Computed values

formula, symmetry, system, method, Néel point from a spin-model fit to magnetic orders [K]
ZnMn₃Te₄, "P4/nmm, tetragonal", transition: Néel, "r2SCAN+rVV10 fit to orders, Monte Carlo", 367